| Formula | Space group | Case | Method | Remark | Ionization potential [eV] |
|---|---|---|---|---|---|
| HgBa<sub>2</sub>PSb (100) | P2<sub>1</sub>/m, No. 11 | 7.6 Å thick | r2SCAN+SOC | - | 3.00 |
| SrS<sub>2</sub> (010) | C2/c, No. 15 | 9.0 Å thick | optB88-vdW | - | 4.45 |
| TiCsSeS<sub>2</sub> (100) | P-1, No. 2 | 16.1 Å thick | GAM | - | 4.85 |
| VCuRb<sub>2</sub>S<sub>4</sub> (010) | Fddd, No. 70 | 9.9 Å thick | HSE12s | - | 5.04 |
| Bi<sub>2</sub>CaF<sub>8</sub> (101) | I4/mmm, No. 139 | 10.0 Å thick | r2SCAN+SOC | - | 8.10 |
| RhKCs<sub>2</sub>Cl<sub>6</sub> (110) | Fm-3m, No. 225 | 11.2 Å thick | HISS+SOC | - | 7.34 |
| ordered InAs<sub>0.2</sub>Sb<sub>0.8</sub> (100) | I-4, No. 82 | 20.3 Å thick | GAM | - | 4.18 |
| MgBaF<sub>4</sub> | - | (010)-cut slab, ~7 Å thick, outermost F replaced by Cl | LDA | - | 6.26 |
| MnInF<sub>3</sub> (100) | C2/m, No. 12 | 16.2 Å thick | HSE | not the ground state | 5.88 |
| YInSnBr6 | P312 | (11-20) surface, 14.8 Å film | r²SCAN | - | 6.35 |
| GaIn<sub>2</sub>AsSb<sub>2</sub> (100) | I-4m2, No. 119 | 11.0 Å thick | HSE | - | 4.85 |
| δ-AlLiO<sub>2</sub> (110) | - | 8.2 Å thick | PBEsol+D3(BJ) | - | 5.87 |